First-principles data

According to LAK with a full core hole on r2SCAN geometries, an O atom (of a hydroxyl; neighbours Ga at 1.96 Å (which has 4 O), In at 2.20 Å (6 O), In at 2.49 Å (6 O); H at 0.982 Å; 0.98 Å from the defect) at interstitial H (charge +1; as a hydroxyl; nearest metals Zn at 2.4 Å, Ga at 2.5 Å, Ga at 2.6 Å, In at 2.8 Å and In at 3.0 Å) in amorphous InGaZnO4 of low density (4.75 g/cm³) (1 eV broadening, energy scale calibrated to ZnO's measured peak) (remark: such values missed their lab check; a learned potential made the glass; includes a lasting rearrangement of the glass) has an onset of the O K-edge absorption (where the cross-section reaches 0.25 Mb) of 533.50 eV, a centroid of the O K-edge absorption (over 528 to 548 eV) of 539.48 eV and a peak energy of the O K-edge absorption (the only peak) of 537.9 eV.

At the LAK with a full core hole on r2SCAN geometries level, an O atom (neighbours Ga at 1.95 Å (which has 5 O), In at 2.18 Å (6 O), In at 2.18 Å (6 O), In at 2.32 Å (5 O)) in amorphous mixed oxide of indium, gallium and zinc in the atomic proportions 2:3:1 (non-defective cell, melt-quench realization 4, spectrum broadened by 1 eV, photon energies calibrated using the experimental ZnO peak) (remark: such values missed their lab check; a learned potential made the glass) shows an onset of the O K-edge absorption (where the cross-section reaches 0.25 Mb) of 531.85 eV, a centroid of the O K-edge absorption (over 528 to 548 eV) of 538.55 eV, a peak energy of the O K-edge absorption (1st of 3 peaks) of 533.3 eV, a peak energy of the O K-edge absorption (2nd of 3 peaks) of 539.0 eV and a peak energy of the O K-edge absorption (3rd of 3 peaks) of 544.6 eV.